| compound | symmetry | method | result |
|---|---|---|---|
| lanthanum orthoantimonate | P2₁/c | HSE06 hybrid DFT | calculated band gap 4.97 eV |
| t-triiron boride | I4̄ | r2SCAN meta-GGA | net magnetic moment 1.82 μB/atom |